cheremnykhite (Pb3Zn3V2TeO14) / r²SCAN / lattice constant a: 8.636 Å / lattice constant c: 5.190 Å; vs lab value: a = 8.608, c = 5.186 Å (trigonal, X-ray diffraction)
Cu2CdSiSSe3 (Cm, monoclinic), substitutional Cl impurity at the S site, 1 in 4 / r²SCAN / lattice constant a: 8.062 Å / lattice constant b: 8.218 Å / lattice constant c: 6.677 Å / mean distance from the doped site to its 3 nearest neighbours: 2.846 Å / change in volume per atom: 3.210 %
intermetallic ScZr3Zn8 (P3m1, trigonal) / r²SCAN / lattice constant a: 5.229 Å / lattice constant c: 8.353 Å
Hf4SbAs2P (P-6m2, hexagonal) / r²SCAN / lattice constant a: 3.804 Å / lattice constant c: 12.94 Å
Mg2ZnO3 (magnesium zinc oxide) (Ama2, orthorhombic), substitutional Cl impurity at the O site (site 1 of 3), 1 in 12 / r²SCAN / lattice constant a: 5.752 Å / lattice constant b: 7.999 Å / lattice constant c: 7.954 Å / mean distance from the doped site to its 4 nearest neighbours: 2.438 Å / change in volume per atom: 5.616 %
ordered Cd0.75Hg0.25S (P1, triclinic), substitutional P impurity at the S site (site 8 of 8), 1 in 16 / r²SCAN / lattice constant a: 4.133 Å / lattice constant b: 7.986 Å / lattice constant c: 13.02 Å / mean distance from the doped site to its 4 nearest neighbours: 2.496 Å / change in volume per atom: -0.069 %
IrAu8 (I4/mmm), Cu substituting for Au (next to 11 Au and 1 Ir), 4.17% Cu / r²SCAN / lattice constant a: 8.610 Å / lattice constant c: 4.110 Å / mean distance from the doped site to its 12 nearest neighbours: 2.852 Å / change in volume per atom: -1.060 %
intermetallic Ni13Cu3 (Amm2, orthorhombic), substitutional Co impurity at the Ni site (site 2 of 7), 1 in 26 / r²SCAN / lattice constant a: 6.987 Å / lattice constant b: 6.968 Å / lattice constant c: 7.017 Å / mean distance from the doped site to its 12 nearest neighbours: 2.467 Å / change in volume per atom: 0.081 %
Be2Sn2P3As (C2, monoclinic), substitutional Pb impurity at the Sn site, 1 in 12 / HSE / lattice constant a: 12.23 Å / lattice constant b: 5.453 Å / lattice constant c: 5.451 Å / mean distance from the doped site to its 4 nearest neighbours: 2.607 Å / change in volume per atom: 0.521 %
ordered Sc0.75In0.25N (I4/mmm, tetragonal), substitutional Ge impurity at the In site, 1 in 4 / r²SCAN / lattice constant a: 4.527 Å / lattice constant c: 9.088 Å / mean distance from the doped site to its 6 nearest neighbours: 2.208 Å / change in volume per atom: -1.272 %
Na3Ba3PBi2 (P31m, trigonal) / r²SCAN / lattice constant a: 8.460 Å / lattice constant c: 5.022 Å
Ti3Te (titanium telluride) (Pm-3n, cubic) / r²SCAN / lattice constant a: 5.181 Å / density: 6.478 g/cm³ / mean distance to the nearest neighbour: 2.667 Å / mean distance from Te to its 12 nearest neighbours: 2.896 Å
Ta7NbN4 (P3m1) / r²SCAN / lattice constant a: 3.086 Å / lattice constant c: 19.50 Å
PdNi2B (palladium nickel boride) (Cmcm, orthorhombic), substitutional Ga impurity at the B site, 1 in 6 / r²SCAN / lattice constant a: 3.074 Å / lattice constant b: 8.325 Å / lattice constant c: 6.689 Å / mean distance from the doped site to its 9 nearest neighbours: 2.365 Å / change in volume per atom: 4.254 %
ScFe4Si2 (scandium iron silicide) (P42/mnm, tetragonal) / GGA-PBEsol / lattice constant a: 6.794 Å / lattice constant c: 3.705 Å; vs lab value: a = 6.947, c = 3.796 Å (ZrFe4Si2 type, X-ray diffraction)
K2LiCrF6 (Fm-3m), Tl substituting for K, 1 in 8 / r²SCAN / lattice constant a: 7.960 Å / mean distance from the doped site to its 12 nearest neighbours: 2.866 Å / change in volume per atom: 1.317 %
LiMnSb (P4/nmm), S substituting for Sb, 1 in 8 / r²SCAN / lattice constant a: 4.456 Å / lattice constant c: 6.540 Å / mean distance from the doped site to its 8 nearest neighbours: 2.683 Å / change in volume per atom: -3.985 %
ZrFe6P4 (zirconium iron phosphide) (P-6m2, hexagonal) / GGA-PBEsol / lattice constant a: 6.383 Å / lattice constant c: 3.464 Å
L21 UNi2In / GGA-PBEsol / lattice constant a: 6.377 Å
Ni6In2N (nickel indium nitride) (Fm-3m, cubic) / r²SCAN / lattice constant a: 7.532 Å
V3GaO8 (P1), P substituting for O (site 6 of 8), 1 in 24 / r²SCAN / lattice constant a: 3.677 Å / lattice constant b: 6.337 Å / lattice constant c: 6.618 Å / mean distance from the doped site to its 3 nearest neighbours: 2.280 Å / change in volume per atom: 4.208 %
Ni12CrGe5 (nickel chromium germanide) (P-62m, hexagonal), middle pair / r²SCAN / lattice constant a: 6.916 Å / lattice constant c: 10.03 Å / shortest distance between the two Cr atoms: 3.993 Å
K4Zr5O12 (P-3m1), Cs substituting for K (site 2 of 2), 1 in 8 / r²SCAN / lattice constant a: 5.853 Å / lattice constant c: 10.47 Å / mean distance from the doped site to its 9 nearest neighbours: 2.996 Å / change in volume per atom: 0.894 %
La4Ti3O12 (lanthanum titanium oxide) (R-3, rhombohedral), substitutional Bi impurity at the Ti site (site 2 of 2), 1 in 6 / r²SCAN / lattice constant a: 5.653 Å / lattice constant c: 26.25 Å / mean distance from the doped site to its 6 nearest neighbours: 2.205 Å / change in volume per atom: 3.427 %